Calculated properties

## amorphous InGaZnO4 of low density (5.53 g/cm³), Zn atom (bonded to 4 O; to 3 O without the defect; 3.67 Å from the defect) at an O vacancy (charge +2; the missing O was bonded to 2 In, 1 Ga and 1 Zn; nearest metals Ga at 2.2 Å, In at 2.3 Å, In at 2.6 Å, Zn at 3.7 Å and Zn at 3.7 Å)
HSE06 on r²SCAN geometries results
remark: such values missed their lab check; a learned potential made the glass; includes a lasting rearrangement of the glass
quadrupole coupling C_Q of ⁶⁷Zn: -33.2 MHz